r2SCAN+rVV10 run on an O vacancy near the interface of SiO2 on 4H-SiC(11-20), 0.0 Å into the amorphous SiO2 from interface 1, total charge 0, reaction: Si-Si + H2 → Si-H + H-Si (remark: one path at one site in one model; may include a change elsewhere in the stack; the reactants have a lower arrangement; not checked against measurements) finished: energy of the initial state relative to the neutral site alone and H2 in the gas = 0.29 eV
r²SCAN run on regular Hf-O bond near the a-HfO2/a-InGa3Zn2O8 interface, 1.7 Å into the amorphous HfO2 from interface 1, total charge 0, reaction: Hf-O + H2 → Hf-H + H-O (remark: one path at one site in one model; not checked against measurements) finished: energy of the initial state relative to the neutral site alone and H2 in the gas = 0.35 eV, energy of the transition state relative to the neutral site alone and H2 in the gas = 1.66 eV, energy of the final state relative to the neutral site alone and H2 in the gas = 1.01 eV
HISS run on a regular Hf-O bond near the interface of HfO2/nitrided SiO2 on Si(001), 1.1 Å into the amorphous SiO2 from interface 2, the first interface of SiO2 with HfO2, total charge 0, reaction: Hf-O + H2 → Hf-H + H-O (remark: one path at one site in one model; the bonds that change differ from those named; an end point may not be fully relaxed; not checked against measurements) finished: energy of the initial state relative to the neutral site alone and H2 in the gas = 0.10 eV, energy of the transition state relative to the neutral site alone and H2 in the gas = 2.53 eV, energy of the final state relative to the neutral site alone and H2 in the gas = 1.69 eV
r2SCAN+rVV10 run on a regular Si-O bond near the interface of amorphous La2O3 on amorphous SiO2, 2.7 Å into the amorphous SiO2 from interface 1, total charge 0, reaction: Si-O + H2 → Si-H + H-O (remark: one path at one site in one model; may include a change elsewhere in the stack; not checked against measurements) finished: energy of the initial state relative to the neutral site alone and H2 in the gas = 0.35 eV, energy of the transition state relative to the neutral site alone and H2 in the gas = 2.22 eV, energy of the final state relative to the neutral site alone and H2 in the gas = 0.48 eV
HSE run on regular Hf-O bond near the a-HfO2/a-SiO2 interface, 2.1 Å into the amorphous HfO2 from interface 1, total charge 0, reaction: Hf-O + H2 → Hf-H + H-O (remark: one path at one site in one model; not checked against measurements) finished: energy of the initial state relative to the neutral site alone and H2 in the gas = 0.42 eV, energy of the transition state relative to the neutral site alone and H2 in the gas = 2.29 eV, energy of the final state relative to the neutral site alone and H2 in the gas = 1.99 eV
HSE run on O vacancy in the interfacial region of orthorhombic Hf0.5Zr0.5O2(100) on amorphous SiO2, 1.8 Å into the orthorhombic Hf0.5Zr0.5O2 from interface 1, total charge 0, reaction: the O vacancy + H2 → 2 H on its cations (remark: one path at one site in one model; an end point may not be fully relaxed; not checked against measurements) finished: energy of the initial state relative to the neutral site alone and H2 in the gas = 0.11 eV
RPBE run on oxygen vacancy (V_O) in the vicinity of the Al2O3/GaN(0001) interface, 1.1 Å into the amorphous Al2O3 from interface 1, the Ga face, (0001), of GaN against Al2O3, total charge 0, reaction: the O vacancy + H2 → 2 H on its cations (remark: one path at one site in one model; not checked against measurements) finished: energy of the initial state relative to the neutral site alone and H2 in the gas = 1.23 eV, energy of the transition state relative to the neutral site alone and H2 in the gas = 1.67 eV, energy of the final state relative to the neutral site alone and H2 in the gas = 0.24 eV
r2SCAN+rVV10 run on regular Ga-O bond near the a-Al2O3/a-InGaZnO4 interface, 2.3 Å into the amorphous InGaZnO4 from interface 1, total charge 0, reaction: among the atoms of Ga-O + H2, a step that breaks Ga-O, In-O, In-O, In-O, Zn-O, Zn-O, Zn-O, O-Al and H-H and forms In-O, In-O, Zn-O, Zn-H, Zn-O, O-H and O-Al (remark: one path at one site in one model; may include a change elsewhere in the stack; not checked against measurements) finished: energy of the initial state relative to the neutral site alone and H2 in the gas = 0.36 eV, energy of the final state relative to the neutral site alone and H2 in the gas = 1.06 eV
RPBE run on oxygen vacancy (V_O) close to the interface between amorphous Al2O3 and amorphous InGa3Zn2O8, 4.9 Å into the amorphous InGa3Zn2O8 from interface 1, total charge 0, reaction: the O vacancy + H2 → 2 H on its cations (remark: one path at one site in one model; not checked against measurements) finished: energy of the initial state relative to the neutral site alone and H2 in the gas = 0.82 eV, energy of the transition state relative to the neutral site alone and H2 in the gas = 1.83 eV, energy of the final state relative to the neutral site alone and H2 in the gas = 0.76 eV
HSE run on V_O near the Si4O5N2/Si(001) interface, 4.7 Å into the amorphous Si4O5N2 from interface 1, total charge 0, reaction: among the atoms of Si-Si + H2, a step that breaks H-H and forms Si-H and Si-H (remark: one path at one site in one model; may include a change elsewhere in the stack; not checked against measurements) finished: energy of the initial state relative to the neutral site alone and H2 in the gas = 0.18 eV, energy of the final state relative to the neutral site alone and H2 in the gas = -2.57 eV
HISS run on an O vacancy near the interface of nitrided SiO2 on Si(001), 1.2 Å into the amorphous SiO2 from interface 1, total charge 0, reaction: Si-Si + H2 → Si-H + H-Si (remark: one path at one site in one model; not checked against measurements) finished: energy of the initial state relative to the neutral site alone and H2 in the gas = 0.05 eV, energy of the transition state relative to the neutral site alone and H2 in the gas = 2.50 eV, energy of the final state relative to the neutral site alone and H2 in the gas = 0.08 eV
HSE run on an O vacancy near the interface of amorphous SiO2 on amorphous InGaZnO4, 0.3 Å into the amorphous SiO2 from interface 1, total charge 0, reaction: the O vacancy + H2 → 2 H on its cations (remark: one path at one site in one model; may include a change elsewhere in the stack; not checked against measurements) finished: energy of the initial state relative to the neutral site alone and H2 in the gas = 0.52 eV, energy of the transition state relative to the neutral site alone and H2 in the gas = 1.75 eV, energy of the final state relative to the neutral site alone and H2 in the gas = -0.53 eV
r2SCAN+rVV10 run on regular In-O bond near the a-HfO2/a-In2O3 interface, 1.1 Å into the amorphous In2O3 from interface 2, total charge 0, reaction: In-O + H2 → In-H + H-O (remark: one path at one site in one model; an end point may not be fully relaxed; not checked against measurements) finished: energy of the initial state relative to the neutral site alone and H2 in the gas = 0.61 eV, energy of the transition state relative to the neutral site alone and H2 in the gas = 0.87 eV, energy of the final state relative to the neutral site alone and H2 in the gas = 0.22 eV
r2SCAN+rVV10 run on regular Si-O bond near the interface of SiO2 on the polar faces of GaN, 1.3 Å into the amorphous SiO2 from interface 1, the Ga face, (0001), of GaN against SiO2, total charge 0, reaction: among the atoms of Si-O + H2, a step that breaks Ga-O and H-H and forms Ga-H and O-H (remark: one path at one site in one model; not checked against measurements) finished: energy of the initial state relative to the neutral site alone and H2 in the gas = -0.14 eV, energy of the final state relative to the neutral site alone and H2 in the gas = 0.08 eV
HSE run on an O vacancy near the interface of amorphous Al2O3 on bixbyite In2O3(001), 4.8 Å into the bixbyite In2O3 from interface 2, total charge 0, reaction: the O vacancy + H2 → 2 H on its cations (remark: one path at one site in one model; not checked against measurements) finished: energy of the initial state relative to the neutral site alone and H2 in the gas = 1.43 eV, energy of the transition state relative to the neutral site alone and H2 in the gas = 2.12 eV, energy of the final state relative to the neutral site alone and H2 in the gas = 0.64 eV
r2SCAN+rVV10 run on oxygen vacancy (V_O) close to the interface between amorphous HfO2 and amorphous InGaZnO4, 6.7 Å into the amorphous InGaZnO4 from interface 2, total charge 0, reaction: the O vacancy + H2 → 2 H on its cations (remark: one path at one site in one model; may include a change elsewhere in the stack; the reactants have a lower arrangement; not checked against measurements) finished: energy of the initial state relative to the neutral site alone and H2 in the gas = 0.57 eV
r²SCAN run on oxygen vacancy (V_O) close to the interface between amorphous Al2O3 and amorphous InGaZn4O7, 6.4 Å into the amorphous InGaZn4O7 from interface 1, total charge 0, reaction: the O vacancy + H2 → 2 H on its cations (remark: one path at one site in one model; not checked against measurements) finished: energy of the initial state relative to the neutral site alone and H2 in the gas = 0.33 eV, energy of the transition state relative to the neutral site alone and H2 in the gas = 1.26 eV, energy of the final state relative to the neutral site alone and H2 in the gas = 0.05 eV
HISS run on regular B-N bond near the interface of h-BN on monolayer MoS2, 1.8 Å into the h-BN from interface 1, total charge 0, reaction: among the atoms of B-N + H2, a step that breaks H-H and forms B-H and N-H (remark: one path at one site in one model; an end point may not be fully relaxed; may include a change elsewhere in the stack; not checked against measurements) finished: energy of the initial state relative to the neutral site alone and H2 in the gas = 0.98 eV, energy of the final state relative to the neutral site alone and H2 in the gas = 2.22 eV
HISS run on oxygen vacancy (V_O) close to the interface between amorphous ZrO2 and amorphous SiO2, 0.3 Å into the amorphous ZrO2 from interface 1, total charge 0, reaction: the O vacancy + H2 → 2 H on its cations (remark: one path at one site in one model; the H2 is bound to the site; the reactants have a lower arrangement; not checked against measurements) finished: energy of the initial state relative to the neutral site alone and H2 in the gas = 0.53 eV
r2SCAN+rVV10 run on V_O near the interfaces of a Hf0.5Zr0.5O2/SiO2 bilayer on Si(001), 0.1 Å into the amorphous SiO2 from interface 2, the first interface of SiO2 with Hf0.5Zr0.5O2, total charge 0, reaction: the O vacancy + H2 → 2 H on its cations (remark: one path at one site in one model; not checked against measurements) finished: energy of the initial state relative to the neutral site alone and H2 in the gas = 0.52 eV, energy of the transition state relative to the neutral site alone and H2 in the gas = 0.84 eV, energy of the final state relative to the neutral site alone and H2 in the gas = -1.62 eV
HISS run on oxygen vacancy close to the interface between amorphous SiO2 and (-201) β-Ga2O3, 1.0 Å into the β-Ga2O3 from interface 1, total charge 0, reaction: the O vacancy + H2 → 2 H on its cations (remark: one path at one site in one model; a lower spin state wasn't relaxed; not checked against measurements) finished: energy of the initial state relative to the neutral site alone and H2 in the gas = 2.74 eV, energy of the final state relative to the neutral site alone and H2 in the gas = -1.60 eV
HISS run on an O vacancy near the interface of amorphous HfO2 on amorphous In3GaZn2O8, 2.8 Å into the amorphous In3GaZn2O8 from interface 2, total charge 0, reaction: the O vacancy + H2 → 2 H on its cations (remark: one path at one site in one model; not checked against measurements) finished: energy of the initial state relative to the neutral site alone and H2 in the gas = 0.59 eV, energy of the transition state relative to the neutral site alone and H2 in the gas = 1.29 eV, energy of the final state relative to the neutral site alone and H2 in the gas = 0.09 eV
HISS run on regular Hf-O bond near the interface of HfO2 on Si(001), 1.7 Å into the amorphous HfO2 from interface 1, the upper (001) face of Si against HfO2, total charge 0, reaction: among the atoms of Hf-O + H2, a step that breaks Si-O and H-H and forms Si-H, O-Hf and O-H (remark: one path at one site in one model; an end point may not be fully relaxed; the path dips below its start; not checked against measurements) finished: energy of the initial state relative to the neutral site alone and H2 in the gas = 0.31 eV
HSE run on regular Al-O bond near the a-HfO2/a-Al2O3 interface, 1.3 Å into the amorphous Al2O3 from interface 1, total charge 0, reaction: Al-O + H2 → Al-H + H-O (remark: one path at one site in one model; the bonds that change differ from those named; not checked against measurements) finished: energy of the initial state relative to the neutral site alone and H2 in the gas = 0.89 eV, energy of the transition state relative to the neutral site alone and H2 in the gas = 2.15 eV, energy of the final state relative to the neutral site alone and H2 in the gas = 1.71 eV